Calculated properties

Q: What does DFT-HSE06 give for AsS₂ (C2/m, no. 12)?
A: The computed minimum direct band gap is 1.97 eV and the computed fundamental gap including spin–orbit effects is 1.64 eV.